Task: estimate the BEEF-vdW result for H substituting for O (site 2 of 5) in Li$_4$MoO$_5$ (space group P-1) (1 in 20) (remark: doubtful: it includes the strain energy of another functional's geometry).
Answer: ΔE$_{sub}$ 3.99 eV

Task: estimate the DFT-PBEsol result for the (100) facet of CaPdBi (space group Pnma) (14.8 Å film).
Answer: electron work function 3.96 eV